DFT results

interstitial F in amorphous In-Ga-Zn oxide (In:Ga:Zn = 1:4:1) (at a site where it rests at charge -1 as a fluoride ion, with F bonded to Ga at 1.84 Å, Zn at 2.44 Å, Fermi level at the conduction band minimum, against ½F2) was studied in HSE06 (remark: a learned potential made the glass; not checked against measurements; one site in one model), where its formation energy (charge -1) equals -3.92 eV.
Within r2SCAN, O interstitial near the amorphous Al2O3/amorphous InGaZn4O7 interface (0.6 Å into the amorphous InGaZn4O7 from interface 2, bonded to 1 In + 1 O + 1 Zn at charge 0, bonded to 1 Al + 2 In + 1 Zn at charge -2, Fermi level at the VBM of amorphous InGaZn4O7, against O2 molecules) (remark: one site in one model; not checked against measurements) is found to have a formation energy (charge 0) of 0.52 eV.
Within HISS, Cl on O's site in amorphous Ga2O3 (at an O site originally bonded to Ga at 1.86 Å, Ga at 1.86 Å, Ga at 1.91 Å, Fermi level at the conduction band minimum, against ½Cl2 and ½O2) (remark: a learned potential made the glass; not checked against measurements; one site in one model) is found to have a formation energy (charge +1) of 4.38 eV.
interstitial O in non-crystalline In-Zn oxide of metal ratio In:Zn = 1:5 (at a site where it rests at charge 0 as a peroxide ion, with O bonded to Zn at 1.99 Å, In at 2.21 Å, and O bonded to Zn at 2.03 Å, In at 2.20 Å, In at 2.47 Å, Fermi level at the conduction band minimum, against ½O2) was studied in DD-PBE0 (remark: a learned potential made the glass; not checked against measurements, and a related check on crystals missed; one site in one model), where its formation energy (charge 0) equals 0.69 eV and its formation energy (charge -2) equals -1.38 eV.